r2SCAN run on Ca3Hf7C5O3N2 (space group P4/mmm) finished: bulk modulus B0 = 195 GPa
r2SCAN run on CsNa3LiCa2Lu9O18 (space group Cm) finished: bulk modulus B0 = 66 GPa
r2SCAN run on KNbO2 (space group Cm) finished: bulk modulus B0 = 122 GPa
r2SCAN+U run on Y2Mn2O7 (space group Fd-3m) finished: bulk modulus B0 = 205 GPa
r2SCAN run on Nb6GaC4 (space group Cmcm) finished: bulk modulus B0 = 239 GPa
r2SCAN run on Sr3PtHfSnO9 (space group P2_1/c) finished: bulk modulus B0 = 172 GPa
r2SCAN+U run on K2Ba2Ni3TeO12 (space group P-3m1) finished: bulk modulus B0 = 70 GPa
r2SCAN+U run on RbKNaFeF6 (space group F-43m) finished: bulk modulus B0 = 49 GPa
r2SCAN run on orthorhombic-I ZrO2 finished: bulk modulus B0 = 225 GPa [experimental value: bulk modulus 220 GPa (high-pressure orthorhombic-I, powder, isothermal, zero-pressure value from 10-25 GPa data, derivative assumed 5, static compression)]
r2SCAN run on Sc3ZrC2 (space group R-3m) finished: bulk modulus B0 = 99 GPa
r2SCAN run on Mn2Co5Si12 (space group P4/mmm) finished: bulk modulus B0 = 208 GPa
r2SCAN+rVV10 run on MgAl2Se4 (space group I-4) finished: bulk modulus B0 = 40 GPa